ωB97M(2)//PBE0-D3(BJ) run on gas-phase reaction SiMe3(NEt2) → SiMe3(NHEt) + C2H4 (remark: not checked against measurements) finished: ΔH_rxn at 298 K = 74.8 kJ/mol
scalar-relativistic Hartree-Fock run on isolated neutral Ca–Kr diatomic system, lowest electronic state found, classical scattering by the repulsive part of the potential, by centre-of-mass energy (remark: not checked against measurements) finished: momentum-transfer cross section at 100 eV = 4.65 Å², momentum-transfer cross section at 300 eV = 2.59 Å², momentum-transfer cross section at 1000 eV = 1.22 Å², momentum-transfer cross section at 3000 eV = 0.589 Å²
HSE06 on r²SCAN geometries run on non-crystalline InGaZnO4 formed by cooling at 3 kelvin per picosecond, O atom (bonded to 3 Ga at 1.90 to 1.92 Å), defect-free, quenched sample 2 (remark: such values missed their lab check; a learned potential made the glass) finished: ¹⁷O C_Q = 6.49 MHz
DFT (r2SCAN) run on titanium aluminide (P4/mmm, #123), L10 structure, in tension along [001], other stresses relaxed finished: separation of the titanium–aluminum neighbours most extended by the load at 12.5% applied tensile strain = 2.985 angstrom, separation of the titanium–aluminum neighbours most extended by the load at 15% applied tensile strain = 3.018 angstrom, separation of the titanium–aluminum neighbours most extended by the load at 17.5% applied tensile strain = 3.054 angstrom
r²SCAN on r²SCAN+rVV10 geometries run on Ru(0001), with a full layer of H in fcc hollows, C atom (in C9H24NO3Si, which has no bond to the surface; bonded to 3 H and C; one of 3 alike) of reacted (3-aminopropyl)triethoxysilane (turned into C9H24NO3Si (with H from the slab, with no bond to the surface)), coverage 0.63 per nm² (remark: other products may be lower; the hole is probably overscreened in this small cell) finished: final-state Bader charge of C, including the core-hole charge = -1.11 e, adsorbate Bader electron gain in the core-hole state (overstates charge transfer) = 0.19
HSE06 on r²SCAN geometries run on a-In–Ga–Zn–O with cation ratio In:Ga:Zn = 2:3:1, Ga atom (bonded to 4 O at 1.81 to 1.87 Å), defect-free, quenched sample 1 (remark: such values missed their lab check; a learned potential made the glass) finished: nuclear quadrupole coupling constant C_Q of ⁷¹Ga = 19.0 MHz
r²SCAN+rVV10 run on amorphous phase of Ta3N5, reaction Ta-N + HF → Ta-F + H-N of one molecule with one Ta-N bond, at one 2.08 Å bond picked for a low transition state, with the attacked Ta bonded to 6 N, and the leaving N to 3 Ta at angles of 90° and 100° to the bond, in the product (remark: a learned potential made the glass; the molecule falls apart with no barrier; the attacked bond doesn't fully break) finished: atoms-in-molecules (AIM) charge on the Ta undergoing attack = 2.67 e, QTAIM charge of the leaving N atom = -1.50 e, Bader charge of the fluorine from the molecule = -0.72 e, Bader charge on the transferred H atom = 0.47 e
r²SCAN ΔSCF on r²SCAN+rVV10 geometries run on bixbyite-phase In2O3(111) after hydroxylation, with 3.4 OH/nm² in bridging positions, N atom (in C9H24HfN3; bonded to 2 C and Hf, and to In of the surface) of the adsorbed product of the step O-H* + Hf(NEtMe)4 → O-Hf(NEtMe)3* + HNEtMe, coverage 0.56 per nm² (remark: its lab check passed, but had no case like this; the product may have lower forms) finished: N 1s binding energy (referenced to the vacuum level of the adsorbate-free surface, calibrated to one measured line) = 401.95 eV
non-spin-polarized r²SCAN+rVV10//rev-vdW-DF2 run on CH3CH2CH3* → CH3CH2CH2* + H* on NbSi2(10-12) (remark: the same calculation in rev-vdW-DF2 missed its lab check; these minima needn't be the lowest) finished: forward reaction barrier relative to the local minimum directly before the TS = 1.226 eV, intrinsic reverse barrier from the local minimum adjoining the transition state on the product side = 1.026 eV
DFT (r2SCAN) run on amorphous In-Ga-Zn oxide (In:Ga:Zn = 2:1:2), O atom (bonded to 2 In and 1 Zn; 1.61 Å from the defect) at an O vacancy holding two H (charge +2; as one H on metal and a hydroxyl; the missing O was bonded to 2 In and 2 Zn; nearest metals In at 2.2 Å, In at 2.6 Å, Zn at 2.7 Å, Zn at 3.0 Å and In at 3.8 Å) (remark: not checked against measurements; a learned potential made the glass; the structure isn't a minimum in HSE06; without the cell's charged background, about 0.2 eV higher per unit of positive charge; with the core hole its sign may differ) finished: initial-state O 1s core-level shift (CLS) from the mean O binding energy in the defect-free film = -0.34 eV, initial-state chemical shift of the O 1s XPS binding energy from the same atom's defect-free value = 0.21 eV
r²SCAN with spin–orbit coupling run on AlAuY (Pnma, #62), r2SCAN structure, axes b < a < c finished: G/A (ballistic) across (111) = 0.447 ×10¹⁵ S/m²
hybrid DFT (HSE06) run on Ge vacancy near the pseudomorphic Si0.75Ge0.25/Si(001) interface, 0.7 Å into the Si0.75Ge0.25 from interface 1, at a site bonded to 4 Si (remark: one site in one model; the defect moves or rebonds away from this site; this method missed its lab check) finished: isotropic 29Si hyperfine splitting constant of the atom bearing the most spin density, in the -1 charge state = -388.8 MHz
HSE06 on r²SCAN+rVV10 geometries run on tetragonal (P42/nmc) HfO2 with Ba on 3.12% of the cation sites and compensating vacancies on 1.56% of the O sites, stress-free, one quasi-random Hf31BaO63 cell (remark: the same calculation in r2SCAN+rVV10 missed its lab check; the tetragonal cell is distorted, and is tetragonal only on average) finished: energy difference from the polar Pca2_1 phase, E − E(Pca2_1) = 51.2 meV per formula unit
DFT (r2SCAN) run on a-In–Ga–Zn–O with cation ratio In:Ga:Zn = 5:1:6, In atom (bonded to 6 O and 1 H; to 6 O without the defect; 2.23 Å from the defect) at interstitial H (charge -1; as H on metal; nearest metals Zn at 1.9 Å, In at 2.0 Å, In at 2.2 Å, Zn at 3.2 Å and Ga at 3.3 Å) (remark: such values missed their lab check, which had only other elements; a learned potential made the glass; usually not the lowest form at this charge) finished: indium-115 quadrupolar coupling C_Q = -303 MHz, EFG asymmetry parameter η = 0.77
DFT (r2SCAN) run on tetragonal (P42/nmc) Hf0.5Zr0.5O2 with V on 12.5% of the cation sites and N on 6.25% of the anion sites, stress-free, one quasi-random Hf14Zr14V4O60N4 cell (remark: the same calculation in r2SCAN+rVV10 missed its lab check; the tetragonal cell is distorted, and is tetragonal only on average) finished: energy difference from the polar Pca2_1 phase, E − E(Pca2_1) = 4.8 meV per formula unit
RPBE//r²SCAN+rVV10 run on Si(110), with one H on each top Si atom, etch step (*Si)(*SiH)2SiF + HF(g) + HF(g) → (*SiH)2SiF2 + *SiH + HF(g) (HF breaking the Si-Si back bond, with a second HF as the proton's relay), 1.25 nm² cell (remark: not checked against measurements) finished: pre-reaction coadsorption energy of the two molecules (negative values indicate binding) = -0.31 eV, E(separated products) − E(separated reactants) = -0.65 eV, reaction energy ΔE_r (free reactants to adsorbed products, desorption excluded) = -0.73 eV, desorption energy of the gas-phase product = 0.08 eV